Q: What does r2SCAN+rVV10 give for a Cl atom (bonded to Si) of intact adsorbed SiCl4 on bare W(110) surface (coverage 0.88 × 10¹⁴ cm⁻²) (remark: at best metastable, as a reacted form is lower)?
A: The Cl–Si bond length is 2.02 Å and the height above the topmost non-hydrogen atom of the adsorbate-free surface is 5.5 Å.

Q: What does HISS give for the H interstitial complexed with a Ti atom occupying an Al lattice site in wurtzite AlN (No. 186) (net magnetization 1 μB (q = +1), 0 μB (q = 0), metastable geometry for q = 0) (remark: one charge is never the lowest (negative U); a lower electronic state was found)?
A: The mass-weighted displacement ΔQ between charge states +1 and 0 is 1.15 amu^½ Å and the maximum ionic displacement between the +1 and 0 charge states is 0.12 Å.

Task: estimate the HSE06 hybrid DFT result for interstitial H in amorphous In-Ga-Zn oxide (In:Ga:Zn = 2:3:1) (174-atom sample no. 1, Fermi level at the conduction band minimum, against ½H2) (remark: a learned potential made the glass; the activation energy is too high, to judge by measurements).
Answer: sum of the lowest formation energy and the long-range migration barrier, charge +1 0.47 eV

Task: estimate the RPBE//rev-vdW-DF2 result for SiH3 on CH3-covered, Si-terminated NbSi2(10-12) (CH3 coverage 7.8 nm⁻²) (surface cell area 1.53 nm²) (remark: the same calculation in rev-vdW-DF2 missed its lab check on clean surfaces; the surface itself rearranges; the layer rearranges into a higher form than its reference, and a lower one may exist; may include a further rebuilding of the surface).
Answer: E_form using SiH4 gas and H2 gas as references 0.35 eV and ΔΔE_ads vs. clean surface (positive = weaker binding) 0.75 eV

Task: estimate the r2SCAN meta-GGA result for InAlP2 (P-4m2) with Zn on 3.12% of the Al sites (3.4×10²⁰ cm⁻³) (ordered alloy, periodic array of neutral dopants, at the undoped r2SCAN lattice, no spin-orbit coupling) (remark: the same calculation in HSE06 missed its lab check).
Answer: computed shift in bandgap energy from the undoped to the doped crystal (host-like band edges) -0.024 eV

Task: estimate the r2SCAN meta-GGA result for an Au atom occupying a Dy lattice site in cubic Dy2O3 (substitutional on Wyckoff letter d (multiplicity 24), surrounded by 6 oxygen atoms averaging 2.28 Å away) (remark: the spin is unsure).
Answer: number of unpaired non-4f electrons (q = +2) 0.0, number of unpaired non-4f electrons (q = +1) 1, number of unpaired non-4f electrons (q = 0) 0.0, number of unpaired non-4f electrons (q = -2) 0.0 and number of unpaired non-4f electrons (q = -4) 0.0

Task: estimate the RPBE//r2SCAN+rVV10 result for the reaction HI(g) → I(surface) + 1/2 H2(g) on I-covered Rh(100) at a coverage of 10.5 I atoms/nm², starting from the clean surface (1.15 nm² surface cell) (remark: r2SCAN+rVV10 missed its lab check; a rebuilt layer, which a real surface needn't reach; r2SCAN+rVV10's magnetism here may be an artefact).
Answer: integral reaction energy at this coverage, averaged from zero coverage -0.91 eV

Task: estimate the PBEsol ΔSCF on r2SCAN geometries result for Zn on In's site next to Zr on In's site in bixbyite In2O3 (Ia-3) (charge 0, on the In site with 6 O at 2.18 Å and the In site with 6 O at 2.13 to 2.23 Å, atom: O with 2 In at 2.13 to 2.19 Å, 1 Zr at 2.14 Å and 1 Zn at 2.24 Å, 2.1 Å from the defect) (remark: such values missed their lab check).
Answer: ΔBE(O 1s) vs. defect-free bulk -0.14 eV

Q: What does r2SCAN on r2SCAN+rVV10 geometries give for the reaction B-C + CH3OH → B-OCH3 + H-C of one molecule with one B-C bond in amorphous Si28B24N54C8H10 cell representing SiBCN with 8 at.% H (at a representative 1.6 Å B–C bond, with the attacked B coordinated by 2 N and 1 C, and the leaving C by 4 B at 108°, 118° and 119° to that bond) (remark: the same calculation in r2SCAN+rVV10 missed its lab check on reaction energies; the glass is a bond-switching model; this glass's gap and easiest reactions may be those of defects)?
A: The reaction energy relative to the gas-phase molecule and the pristine glass (negative = exothermic) is 1.10 eV.

Task: estimate the PBEsol on HSE06 geometries result for Si on the Hf site complexed with an Al atom occupying a Si lattice site in zircon-type HfSiO4 (charge -2, spin 1/2, about C1 symmetry, nucleus: Al with 4 O at 1.72 to 1.75 Å, part of the defect, 3.34 Å from the atom with the most spin) (remark: the isotropic part lacks core polarization).
Answer: isotropic component of the aluminum-27 hyperfine interaction 1.95 MHz and ²⁷Al anisotropic hyperfine constant b (A∥ = a + 2b) 0.68 MHz

Task: estimate the r2SCAN meta-GGA result for Pd migration by the vacancy mechanism in NbAl3 (I4/mmm) (on Al's site, paired with a vacancy of Al).
Answer: transition-state palladium magnetic moment 0.09 μB, relaxation volume ΔV_rel at the transition state 1.9 Å^3, minimum Pd-Al distance at the transition state 2.39 Å and minimum Pd-Nb distance at the transition state 2.71 Å

Q: What does HSE06-D3(BJ)//r2SCAN+rVV10 give for the ligand transfer O* + MoF6 → O-MoF5* + F*, which hands F to a top Sn atom (originally bonded to 5 O) on bare rutile SnO2(110) (1.29 nm² cell) (remark: not checked against measurements; a higher saddle may lie on the way; sensitive to the slab's thickness; the saddle may be that of another motion)?
A: The activation energy from the adsorbed state is 0.00 eV, the transition-state energy relative to the separated reactants is -1.59 eV, the reverse activation energy is 0.52 eV and the max_(i<j) (Ej − Ei) along the reaction path is 0.00 eV.

Q: What does PBEsol ΔSCF on r2SCAN+rVV10 geometries give for a C atom (bonded to 3 H and N; one of 8 alike) of intact adsorbed Sn(NMe2)4 on TiN(100) (clean surface) (coverage 0.86 × 10¹⁴ cm⁻²) (remark: not checked against measurements; at best metastable, as a reacted form is lower; the hole is probably overscreened in this small cell)?
A: The work-function-corrected C 1s binding energy shift (adsorbate-free surface Φ added) from C bonded to 3 H and N in tetrakis(dimethylamido)tin(IV) vapour is -1.52 eV.

Task: estimate the RPBE result for Cu replacing W at the coincidence heterointerface of the tetragonal polymorph of WSi2, (110) face, and the Ta-terminated (0001) face of WC-prototype TaN (interfacial solute density of one atom per 0.71 nm², 4:9 surface cells in coincidence at 0.2°, TaN side strained by 3.1% and 2.3%) (remark: the same calculation in r2SCAN missed its lab check; an idealized interface, with no sites tried inside the TaN; the conductor would break within itself first).
Answer: change in Griffith work of interfacial separation per solute atom (Rice-Wang, negative if embrittling), solute on the TaN fracture surface 0.08 eV

Q: What does r2SCAN+rVV10 give for the reaction CaI* + F* → Ca vacancy + CaFI(g) at a top Ca atom (originally bonded to 7 F) on CaF2 (111) surface (1.52 nm² surface cell) (remark: not checked against measurements)?
A: The ΔE_des of the etch product is 6.38 eV.

Q: What does r2SCAN meta-GGA give for the Cu interstitial complexed with a Zr atom occupying a Si lattice site in α-quartz SiO2 (No. 154) (energetically preferred configuration in each charge state) (remark: not checked against measurements)?
A: The Ω_rel for q = +2 with EF at the valence-band maximum is 15.1 Å^3 and the trace of the relaxation volume tensor for q = +2, EF at the CBM is 45.0 Å^3.